Calculated properties

Crystal; System; Functional; Remark; Result
amorphous Ga2O3; one N2 molecule, at one cell's bottleneck, in a ring of 6 Ga and 6 O atoms, centred 1.16 Å from the nearest atom of the undisturbed glass, closest contact N to O 2.31 Å; transition-state theory on r2SCAN+rVV10; "not checked against measurements; a learned potential made the glass; bonds of the glass change; for the intact gas, which may also react with the glass; a lower path may be missing; uncertain by an order of magnitude or more; a real film may be far more permeable"; "log10 of the permeability in mol/(m s Pa) (that cell's, dilute gas, 25 °C) -98.2; log10 of the permeability in mol/(m s Pa) (that cell's, dilute gas, 200 °C) -67.6; log10 of the permeability in mol/(m s Pa) (that cell's, dilute gas, 400 °C) -52.1"
non-crystalline GeO2; one HF molecule; transition-state theory on rev-vdW-DF2 on r2SCAN+rVV10 geometries; "not checked against measurements; a learned potential made the glass; may hold only below about 10^1 Pa; uncertain by an order of magnitude or more; a real film may be far more permeable; in some cells a lower path may be missing, or the gas reacts beyond the saddle, or one of the path's saddles is unconfirmed, so the barrier may be too low"; log10 of the permeability in mol/(m s Pa) (dilute gas, 25 °C, median over 5 cells) -15.4